First-principles data

CH3CH(CH3)OH* → CH3CH(CH3)O* + H* on Pt(111) by rev-vdW-DF2 (remark: not checked against measurements) => reaction energy at infinite separation of the adsorbed species 0.38 eV
hydroxylated (0001) surface of hexagonal La2O3 with 10.0 OH groups per nm², reaction O-H* + O-AlMeCl* → (O)2AlCl* + CH4 (later ligand exchange; following O-H* + AlMe2Cl → O-AlMeCl* + CH4; the grafted Al is bonded to one O and one OH of the surface), surface cell area 1.20 nm² by rev-vdW-DF2//r2SCAN+rVV10 (remark: not checked against measurements) => reaction energy with products at infinite separation 0.36 eV, best-site reaction energy, products separated -0.49 eV, reaction energy to the adsorbed products, before desorption 0.82 eV
reaction H2O2* → 2 OH* on Rh(111) precovered with 1.3 hfac per nm², 1.57 nm² cell, hfac: hexafluoroacetylacetonate by rev-vdW-DF2 (remark: not checked against measurements; an adsorbed state may be short-lived) => reaction energy at infinite separation of the adsorbed species -2.78 eV
the reaction CH2CCH(CH2)O* → CH2CH(O)CCH* + H* on Ir(100) by rev-vdW-DF2 (remark: not checked against measurements) => reaction energy at infinite separation of the adsorbed species -0.34 eV
PSG with a 1:8 P:Si atomic ratio (modeled as Si32P4O74), reaction Si-O + CH3OH → Si-OCH3 + H-O of one molecule with one Si-O bond, minimum from a search over such bonds by PBE0-D3(BJ) on r2SCAN+rVV10 geometries (remark: the same calculation in r2SCAN+rVV10 missed its lab check on reaction energies; the glass is a bond-switching model) => overall reaction energy from the free gas molecule and guest-free glass to the product (negative if downhill) -0.62 eV
CH3C(CH2)(CH3)N(a) → CH3C(CH2)CH3(a) + N(a) on the Mo(110) surface with a preadsorbed boron density of 23.2 atoms/nm², 1.12 nm² surface supercell by RPBE//rev-vdW-DF2 (remark: not checked against measurements) => reaction energy at infinite separation of the adsorbed species -0.15 eV
borosilicate glass with a 4:15 molar ratio of boron to silicon (model composition Si30B8O72), reaction B-O + HCl → B-Cl + H-O of one molecule with one B-O bond, for one 1.37 Å B–O bond selected for low product energy, attacked B coordinated by 3 O, leaving O by 2 B, B–O–B angle 130° by PBE0-D3(BJ) on r2SCAN+rVV10 geometries (remark: the same calculation in r2SCAN+rVV10 missed its lab check on reaction energies; the glass is a bond-switching model) => overall reaction energy from the free gas molecule and guest-free glass to the product (negative if downhill) -0.43 eV
OH-functionalized amorphous InGaZnO4 (6.9 groups/nm²), reaction O-H* + Zr(NEtMe)4 → O-Zr(NEtMe)3* + HNEtMe (first ligand exchange), 1.16 nm² surface cell by r2SCAN+rVV10 (remark: not checked against measurements; one patch of a glass that a learned potential made; the path is probably at a poor site) => ΔE_rxn (separated reactants → separated products) -2.10 eV, reaction energy from isolated reactants to adsorbed products (before desorption) -2.32 eV, desorption energy of the gas-phase product 0.21 eV
otherwise H-passivated Si(001)-2×1 surface with rebonded SB steps, reaction Cl* + H* → HCl(g) (recombinative desorption) at the two atoms of the upper terrace's last dimer (Ge-Cl and Ge-H), surface cell area 4.73 nm² by HSE06-D3(BJ)//r2SCAN+rVV10 with a CCSD(T) cluster correction (remark: not checked against measurements) => reaction energy with products at infinite separation 2.08 eV
H stripping from SiHN(C(CH3)(NCH(CH3)2))(CH(CH3)2)* to SiN(C(CH3)(NCH(CH3)2))(CH(CH3)2)* + H* on NiSi(010) with Ni/Si termination (axes b < a < c) by optB88-vdW//rev-vdW-DF2 (remark: not checked against measurements; the surface itself rearranges) => reaction energy at infinite separation of the adsorbed species -0.41 eV
scission of surface-bound AlH(CH3)2Cl into surface-bound AlH(CH3)Cl and CH3 on the Al/Ru termination of RuAl(110) by RPBE//rev-vdW-DF2 (remark: this method puts whole depositions too far uphill) => reaction energy at infinite separation of the adsorbed species -0.81 eV
hydroxylated (0001) surface of α-Al2O3 with a bridging OH density of 15.3 nm⁻², reaction O-H* + O-SiCl3* → (O)2SiCl2* + HCl (later ligand exchange; following O-H* + SiCl4 → O-SiCl3* + HCl; the grafted Si is bonded to one O of the surface), surface cell area 1.37 nm² by rev-vdW-DF2//r2SCAN+rVV10 (remark: not checked against measurements) => best-site reaction energy, products separated 0.42 eV
(100) silicon with a 2×1 dimer reconstruction and every dimer atom singly F-terminated, etch step (*Si)2(*SiF)SiF + F2(g) → (*Si)2SiF2 + *SiF2 (F2 breaking the Si-Si dimer bond; doped with P; P in place of a subsurface Si, two bonds from the site), 1.18 nm² supercell by r2SCAN+rVV10 (remark: not checked against measurements; a state is metallic, and so sensitive to the k-mesh; for very heavy doping, and the dopant's effect is uncertain by about 0.1 eV) => product energy minus the sum of the isolated reactant energies -8.40 eV
Si3H8(ads) → SiH3SiH2SiH2(ads) + H(ads) on NbSi2(10-12) (Si termination, Si precoverage 13.7 nm⁻²), 1.53 nm² surface supercell by rev-vdW-DF2 (remark: not checked against measurements; the layer has a lower arrangement that the search missed) => reaction energy at infinite separation of the adsorbed species -0.89 eV
cyclo[C(CH3)(SiCl2)CHCHCHCH](ads) → cyclo[C(CH3)(SiCl)CHCHCHCH](ads) + Cl(ads) on Si-terminated ZrSi2(021), axes ordered c < a < b by r2SCAN+rVV10//rev-vdW-DF2 (remark: not checked against measurements) => reaction energy at infinite separation of the adsorbed species -0.54 eV
Si3N4 (amorphous, surface NH2: 4.3 nm⁻², surface NH: 4.3 nm⁻²), etch step (*N)2SiF2 + HF(g) + HF(g) → (*N)SiF3 + *NH + HF(g) (HF breaking the Si-N back bond, with a second HF as the proton's relay; once the site has reacted with 1 HF), reacting Si: initial d(Si-F) = 1.59, 1.61 Å, d(Si-N) = 1.73, 1.75 Å, 1.73 Å bond broken, 1.16 nm² supercell by HSE06-D3(BJ)//r2SCAN+rVV10 (remark: not checked against measurements; its edge-sharing tetrahedra may be unusually reactive; one patch of a glass that a learned potential made; one site of one small amorphous model; the surface is metastable, as it has a lower form) => ΔE (separated reactants → separated products) -0.10 eV, reaction energy from separated reactants to adsorbed products -0.83 eV
Al(CH3)3(ads) → Al(CH3)2(ads) + CH3(ads) on θ-CuAl2(001) (Al-terminated, I precoverage 6.8 nm⁻²), 1.46 nm² surface supercell by r2SCAN+rVV10//rev-vdW-DF2 (remark: this method puts whole depositions too far uphill; the surface itself rearranges) => reaction energy at infinite separation of the adsorbed species -0.26 eV
H-passivated InN(000-1), reaction H* + H* → H2(g) (recombinative desorption) at two neighbouring top atoms (N-H and N-H), 0.75 ML H coverage, 1.30 nm² surface cell by r2SCAN+rVV10 (remark: not checked against measurements) => reaction energy with products at infinite separation 4.73 eV
AlH(CH3)I* → AlH(CH3)* + I* on Al/Cu-terminated η2-CuAl(001) (axes b < c < a) by RPBE//rev-vdW-DF2 (remark: this method puts whole depositions too far uphill) => reaction energy at infinite separation of the adsorbed species -0.12 eV
non-crystalline MgSiO3, reaction Si-O + HCl → Si-Cl + H-O of one molecule with one Si-O bond, reaction at Si in 4-fold O coordination, cleaving a representative 1.62 Å bond to O that is linked to 1 Si and 2 Mg at 97° and 129° to the cleaved bond by r2SCAN+rVV10 (remark: this method missed its lab check on reaction energies; a learned potential made the glass; other bonds change too; the search is unsure in glasses with a metal; the molecule splits at another bond first) => overall reaction energy from the free gas molecule and guest-free glass to the product (negative if downhill) 2.24 eV
(101)-oriented alpha-cristobalite SiO2 with a silanol number of 4.9 OH/nm2 (all single silanols), reaction Zr-O-H* + TiCl4 → Zr-O-TiCl3* + HCl (next cycle's ligand exchange; following O-H* + ZrCl4 → O-ZrCl3* + HCl and then O-ZrCl3* + H2O → O-ZrCl2(OH)* + HCl and then O-ZrCl2(OH)* + H2O → O-ZrCl(OH)2* + HCl and then O-ZrCl(OH)2* + H2O → O-Zr(OH)3* + HCl; the grafted Zr is bonded to one O and one OH of the surface), 1.63 nm² surface cell by RPBE//r2SCAN+rVV10 (remark: not checked against measurements; other bonds change too) => ΔE_rxn (separated reactants → separated products) 0.32 eV, reaction energy from isolated reactants to adsorbed products (before desorption) 0.58 eV, desorption energy of the gas-phase product -0.26 eV
hydroxylated monoclinic HfO2(-111), with 2.3 terminal OH and 2.3 bridging OH per nm², reaction O-H* + NiCp2 → O-Ni(C5H5)* + CpH (first ligand exchange), 1.31 nm² cell by rev-vdW-DF2//r2SCAN+rVV10 (remark: not checked against measurements; a structure isn't fully relaxed) => ΔE_rxn from the separated reactants to the separated products -0.06 eV, desorption energy of the gaseous product 0.44 eV
amorphous SiBCN with 8% H (modelled as Si28B24N54C8H10), reaction B-N + CH3OH → B-OCH3 + H-N of one molecule with one B-N bond, at one 1.43 Å bond picked as typical, with the attacked B bonded to 2 N and 1 C, and the leaving N to 2 B and 1 Si at angles of 107° and 120° to the bond by PBE0-D3(BJ) on r2SCAN+rVV10 geometries (remark: the same calculation in r2SCAN+rVV10 missed its lab check on reaction energies; the glass is a bond-switching model; other bonds change too; this glass's gap and easiest reactions may be those of defects; the attacked bond doesn't fully break) => overall reaction energy from the free gas molecule and guest-free glass to the product (negative if downhill) -0.39 eV
adsorbate-free In0.5Ga0.5As(110), etch step (*As)(*Br)GaBr2 → the surface without it + GaBr3(g) (GaBr3 leaving; once the site has reacted with 3 Br2), 1.46 nm² supercell by r2SCAN+rVV10 (remark: not checked against measurements; the alloy is an ordered stand-in) => reaction energy ΔE with the products at infinite separation 1.12 eV